[r2SCAN molecular dynamics] clean NiAl(110) surface, recoil ejection of Ni from the surface, single MD trajectory, 6.227 eV outward normal recoil of Ni (4 Ni-Ni, 6 Ni-Al surface bonds, depth 0.17 Å below the top atom), cell area 0.92 nm², 0 K: E⊥(Ni) at t = 129.4 fs = 0.45 eV, E⊥(Ni) at t = 180.05 fs = 0.21 eV